DFT results

| crystal | system | functional | remark | QCC C_Q for Zn-67 [MHz] |
|---|---|---|---|---|
| amorphous InGaZnO4 quenched at 3 K/ps | Zn atom (bonded to 4 O at 1.91 to 2.00 Å), defect-free, melt-quenched sample 4 | LAK on r2SCAN geometries | such values missed their lab check; a learned potential made the glass; the sign means little, as η is near 1 | 17.1 |